Tl2SeCl2Br4 (space group I4/m, tetragonal), neutral selenium vacancy (VSe), 36-atom cell, from the pure elements; WC (remark: doubtful: the cell's symmetry or starting geometry may have kept it from a lower structure); formation energy E_f: 3.3 eV
Zn6STe5 (space group Pm, monoclinic), neutral interstitial zinc (Zn_i), 24-atom cell, from the pure elements; MACE-MPA-0+D3(BJ) (machine-learned potential); formation energy E_f: 1.6 eV
MgZn7SeTe7 (space group Cm, monoclinic), neutral zinc vacancy (VZn) (site 1 of 7), 32-atom cell, from the pure elements; GGA-PBEsol (remark: doubtful: it relaxed to a cell whose proportions differ from the given one's by over 8%); formation energy E_f: 2.2 eV
Cs2RbK2CuSb2 (space group R-3m), neutral Cs-on-K antisite, 32-atom cell, from the pure elements; PET-OMat-S (machine-learned potential); formation energy E_f: 0.2 eV
ZrPdAg (space group P63/mmc), neutral Zr-on-Pd antisite, 36-atom cell, from the pure elements; GGA-PBEsol (remark: doubtful: the cell's symmetry or starting geometry may have kept it from a lower structure); formation energy E_f: 2.5 eV
Y5Bi4S (space group I4/m, tetragonal), neutral antisite sulfur on the bismuth sublattice (SBi), 30-atom cell, from the pure elements; r2SCAN meta-GGA; formation energy E_f: -1.7 eV
HfRhP (space group P31m), neutral Rh-on-Hf antisite, 27-atom cell, from the pure elements; HSE06 hybrid DFT (remark: doubtful: it includes the strain energy of another functional's geometry); formation energy E_f: 2.4 eV
Ge3Si3N8 (space group P-6, hexagonal), neutral fluorine interstitial (F_i), 28-atom cell, from the pure elements; HSE06 hybrid DFT (remark: doubtful: it includes the strain energy of another functional's geometry); formation energy E_f: 0.4 eV
GaAl2P2As (space group Cm, monoclinic), neutral phosphorus vacancy (VP) (next to 3 Al and 1 Ga), 36-atom cell, from the pure elements; GGA-PBEsol; formation energy E_f: 3.9 eV
GeSiC3 (space group Cm, monoclinic), neutral carbon vacancy (VC) (next to 3 C), 50-atom cell, from the pure elements; r2SCAN meta-GGA; formation energy E_f: 2.0 eV
HfZrCr4 (space group F-43m, cubic), neutral hafnium vacancy (VHf), 24-atom cell, from the pure elements; HSE06 hybrid DFT (remark: doubtful: it includes the strain energy of another functional's geometry); formation energy E_f: 6.1 eV
MgCdO2 (space group I-42d, tetragonal), neutral oxygen vacancy (VO), 32-atom cell, from the pure elements; GGA-PBEsol; formation energy E_f: 3.6 eV